First-principles data

With r2SCAN+rVV10//rev-vdW-DF2, we obtain for the reaction NH2N* → NHN* + H* on Ru(0001) (remark: the same calculation in rev-vdW-DF2 missed its lab check) a forward barrier E_a,fwd, referenced to the adsorbed reactant of 1.13 eV.
Calculations on the reaction N-H* + TiCl4 → N-TiCl3* + HCl at a full inhibitor layer of acetylacetone (enol) (bound by Hacac + NH2* → C5H7O2* + NH3; 3.4 per nm²), less one molecule per cell, on a-Si3N4 surface bearing 4.3 NH2 groups and 4.3 NH groups per nm² (10 Pa gas pressure, 1.16 nm² cell) with transition-state theory on ωB97M-V//r2SCAN+rVV10 (remark: not checked against measurements; its edge-sharing tetrahedra may be unusually reactive; one patch of a glass that a learned potential made; the slab has a lower form; with estimated vibrations) yield an Arrhenius activation energy of the surface reaction starting from the adsorbed state at 250 °C of 1.82 eV, a log10(k/s⁻¹) from the adsorbed state at 250 °C of -4.4, a common logarithm of the rate coefficient for the reverse process (per second) at 250 °C of 11.9 and a log10 of the reaction probability at 250 °C of -12.8.
Calculations on the recoil ejection of H from the surface of α-cristobalite SiO2(101) with 2.4 OSiMe3 and 2.4 OH per nm² (momentum imparted along the outward normal to the topmost atom, H, held to the surface by 1 H-C bond, 1.63 nm² surface cell at 0 K) with DFT-r2SCAN (remark: not checked against measurements) yield a frozen-geometry removal energy E_rem of neutral H of 4.79 eV.
With r2SCAN+rVV10, we obtain for a C atom (in C6H18N3Si; bonded to 3 H and N; C-N 1.45 Å; one of 5 alike) of reacted SiH(NMe2)3 (split into C6H18N3Si (on O and Zn) and H (on Ga)) on clean amorphous InGaZnO4 surface (surface coverage 0.86 nm⁻²) (remark: one small patch, and a learned potential made the glass; other products may be lower) a C-H bond length (min) of 1.08 Å, a longest C-H bond distance of 1.10 Å and a vertical position with respect to the top non-H surface atom prior to adsorption of 2.5 Å.
Calculations on a Zn atom (bonded to 4 O; 3.52 Å from the defect) at an O vacancy holding one H (charge -1; as H on metal; the missing O was bonded to 2 In and 2 Ga; nearest metals In at 1.5 Å, Zn at 1.7 Å, In at 2.3 Å, Ga at 2.8 Å and Ga at 3.7 Å) in amorphous indium gallium zinc oxide with an atomic ratio of In:Ga:Zn = 4:2:3 with DFT-r2SCAN (remark: not checked against measurements; a learned potential made the glass; metals trap two of the electrons, and in HSE06 such forms are almost never as stable as charge +1; without the cell's charged background, about 0.2 eV higher per unit of positive charge; with the core hole its sign may differ) yield an initial-state ΔBE(Zn 1s) vs. the Zn mean in the defect-free film of 0.41 eV and an initial-state Zn 1s core-level shift (CLS) from the same atom's binding energy in the pristine structure of 0.07 eV.
Calculations on TiO2 (anatase, 12 f.u.) with 1 of the Ti sites occupied by Mg and 1 of the O sites vacant (lowest-energy config. found, stress σ = 0, s.g. P1) with r2SCAN+rVV10 (remark: not checked against measurements) yield a length of the shortest cell axis of 3.740 Å, an intermediate unit-cell dimension of 3.820 Å, a longest cell parameter of 9.741 Å, a unit-cell volume per formula unit (V/Z) of 34.80 Å3 and a max. displacement from ideal site of 1.23 Å.
Calculations on wurtzite GaN with Si on 18.8% of the cation sites and compensating vacancies on 6.25% of the cation sites (stress-free, one quasi-random Ga36Si9N48 cell) with r2SCAN+rVV10 (remark: the same calculation in HSE06 missed its lab check) yield a calculated band gap E_g (counting any defect levels) of 2.1 eV.
With r2SCAN+rVV10, we obtain for an unsupported 6-cation-layer ZrO2 (100) slab cleaved from the monoclinic P21/c phase (NH3 coverage of 1 per 28 Å² on each side) (remark: the same calculation in HSE06 missed its lab check; sensitive to the arrangement of H; the k-mesh can miss a band edge) an IP (bulk VBM, average of both sides) of 5.83 eV.
With LAK on r2SCAN geometries, we obtain for an O atom (bonded to 4 In; 3.58 Å from the defect) at an O vacancy (charge +2; the missing O was bonded to 4 In; nearest metals In at 2.0 Å, In at 2.4 Å, In at 2.5 Å, In at 2.7 Å and In at 3.2 Å) in In2O3 (amorphous) (remark: such values missed their lab check; a learned potential made the glass; includes a lasting rearrangement of the glass; the sign means little, as η is near 1) a ¹⁷O quadrupole coupling constant (C_Q) of -2.34 MHz.
With HSE06 ΔSCF on r2SCAN geometries, we obtain for Sn on Hf's site next to Sn on Hf's site in monoclinic HfO2 (P21/c) (charge 0, atom: Sn with 7 O at 2.04 to 2.43 Å, part of the defect) (remark: such values missed their lab check, which had only other elements) a Sn 3d core-level binding energy shift relative to substitutional Sn on the Hf site in charge state 0 of 0.01 eV.
With HSE06 ΔSCF, we obtain for a Si atom (bonded to 4 N at 1.67 to 1.90 Å; 3.3 Å from the defect's centre; 0.4 Å into the amorphous Si3N4 from the interface at the N face (000-1) of Al0.25Ga0.75N) at an N vacancy (charge +1; 1.4 Å into the amorphous Si3N4 from the interface at the N face (000-1) of Al0.25Ga0.75N) in a stack of Si3N4/Al0.25Ga0.75N stack with interfaces on the polar Al0.25Ga0.75N faces (remark: atoms' shifts narrowly missed their lab check; one small model of the interface; atoms move off their sites; the frozen core made Si's shifts 12% too large in test molecules) a ΔBE(Si 2p) vs. the interior mean of defect-free amorphous Si3N4 of 0.20 eV.
Calculations on an ordered monolayer of the phosphonic acid C8H19O3P (R-PO(OH)2 → RPO3* + H2, R = octyl) on pristine Cu(100) (5.26 × 10¹⁴ molecules/cm², 2 per cell) with optB88-vdW on rev-vdW-DF2 geometries (remark: not checked against measurements; noisy by about 0.05 eV) yield a bare-surface work function Φ_0 of 4.84 eV.
Calculations on a Mo interstitial defect (Mo_i) in zinc-blende BP (F-43m) with DD-RSH-CAM (remark: a lower state may be missing; this method missed its lab check on levels) yield an emission bandwidth at 300 K for electron capture by a center of charge +1 of 0.22 eV.
Calculations on the band of the bend of GeH bonded to three Si (2 modes per cell) at the reacting site before the step BH3(g) + H* → BH2* + H2(g) (at a surface Ge atom next to Si) on hydrogen-covered 2×1 silicon (001) surface (2.4 nm² per periodic cell) with rev-vdW-DF2 yield an intensity-weighted ⟨ν̃_harm⟩ of 540 cm⁻¹.
Calculations on a single Cu atom adsorbed on a pseudomorphic Pd bilayer on W(110) with transition-state theory on PBEsol with r2SCAN+rVV10's prefactor (remark: not checked against measurements; the added element's arrangement is assumed) yield a hopping rate per path in the easiest direction at 25 °C of 3000 s⁻¹, a hopping rate per path in the easiest direction at 100 °C of 200000 s⁻¹, a hopping rate per path in the easiest direction at 250 °C of 2.4e+07 s⁻¹ and a hopping rate per path in the easiest direction at 400 °C of 3.4e+08 s⁻¹.
Calculations on B penetration into Pt(111) (2.1 B/nm², most stable site at depth ≤ 2.15 Å → most stable site at 2.15–4.3 Å depth) with BEEF-vdW on rescaled rev-vdW-DF2 geometries (remark: not checked against measurements) yield a zero-point-exclusive overall barrier height of 1.87 eV.
With r2SCAN+rVV10, we obtain for a neutral Sb atom on Ge's site in hydrogen-passivated germanium (110) surface (in-plane supercell area 1.36 nm²) an average Sb–host bond length in the topmost atomic layer of 2.79 Å, a mean Sb–host bond length d_avg at a site in the second atomic layer of 2.64 Å, an average Sb–host bond length for Sb in the third atomic layer of 2.63 Å, a mean length of the Sb atom's bonds to the host (in the fourth atomic layer) of 2.63 Å, an average Sb–host bond length for Sb in the sixth atomic layer of 2.63 Å and a mean length of the Sb atom's bonds to the host (in the top atomic layer, without that site's H) of 2.64 Å.
Calculations on the O–H complex (O_N–H_i) in wurtzite AlN (charge +1, spin 1/2, about Cs symmetry, nucleus: N with 4 Al at 1.89 to 1.92 Å and 1 H at 2.14 Å, 2.14 Å from the atom with the most spin) with r2SCAN on HSE06 geometries (remark: this charge is never the stable one; in a test radical the isotropic part was over 25% off the all-electron value) yield a ¹⁴N isotropic hyperfine coupling constant of 9.85 MHz and a ¹⁴N anisotropic hyperfine constant b (A∥ = a + 2b) of 3.05 MHz.
With DFT-r2SCAN, we obtain for an O atom (bonded to 2 In and 1 Zn; to 3 In and 1 Zn without the defect; 3.21 Å from the defect) at an O vacancy (charge +2; the missing O was bonded to 3 In and 1 Zn; nearest metals In at 2.3 Å, Zn at 2.5 Å, In at 2.7 Å, In at 3.2 Å and In at 3.3 Å) in amorphous ternary oxide containing indium and zinc in a mole ratio of 1 to 2 (remark: not checked against measurements; a learned potential made the glass; without the cell's charged background, about 0.2 eV higher per unit of positive charge; with the core hole its sign may differ) an initial-state ΔBE(O 1s) vs. the O mean in the defect-free film of -0.19 eV and an initial-state O 1s core-level shift (CLS) from the same atom's binding energy in the pristine structure of -0.21 eV.
With HSE06 on r2SCAN geometries, we obtain for the I2 stacking fault on (0001) in a random wurtzite Al0.5In0.5N alloy (neglecting segregation) (remark: the same calculation in r2SCAN missed its lab check; one plane may not have kept its fault) a stacking-fault energy γ_SF of 106 mJ/m².
With HSE06+rVV10 on r2SCAN+rVV10 geometries, we obtain for Au single atom + V_Se(top) in free-standing 1H-WSe2 monolayer (remark: the same calculation in r2SCAN+rVV10 missed its lab check) an E_bind at the most favourable binding site, free-atom reference, positive when bound of 3.17 eV, a transition-state energy for penetration relative to the free atom of 2.73 eV, a relative energy of the deepest site (zero: adatom on pristine sheet) of -2.36 eV and an energy at the top of the pass-through path measured from the adatom state on the pristine monolayer of 3.53 eV.
With HSE06 ΔSCF on r2SCAN geometries, we obtain for the metal atom (of those within 4 Å) whose 1s level changes most at interstitial H (charge +1) in amorphous indium gallium zinc oxide with an atomic ratio of In:Ga:Zn = 1:1:2 (remark: not checked against measurements; a learned potential made the glass; some sites include a lasting rearrangement of the glass) a 1-sigma scatter of the In 3d core-electron binding energy shift (ΔCEBE) across 4 sites where the atom concerned is indium of 0.12 eV and a 1-sigma scatter of the Zn 2p core-electron binding energy shift (ΔCEBE) across 12 sites where the atom concerned is zinc of 0.33 eV.
Calculations on the reaction O-H* + Ru(EtCp)(dmpd) → O-Ru(dmpd)* + EtCpH (Ru(EtCp)(dmpd) = (2,4-dimethylpentadienyl)(ethylcyclopentadienyl)ruthenium) on native copper oxide modeled as Cu2O(100) with 5.6 bridging OH nm⁻² (in-plane cell area 1.43 nm²) with rev-vdW-DF2//r2SCAN+rVV10 (remark: r2SCAN+rVV10 missed its lab check on barriers; a higher saddle may lie on the way) yield a ΔE_TS (vs. separated reactants) of 0.99 eV.
With r2SCAN ΔSCF, we obtain for a Ga atom (with a share of the trapped electrons; neighbours O at 1.84, 1.91 and 1.95 Å; nearest metal In at 2.92 Å; 2.02 Å from the defect) at an O vacancy (charge 0; the missing O was bonded to 1 In and 2 Ga; nearest metals Ga at 2.0 Å, In at 2.1 Å, Ga at 2.3 Å, In at 2.4 Å and In at 3.2 Å) in amorphous ternary oxide containing indium and gallium in a mole ratio of 2 to 1 (remark: not checked against measurements; a learned potential made the glass) a Ga 2p core-level shift (CLS) from the mean Ga binding energy in the pristine film of -0.28 eV.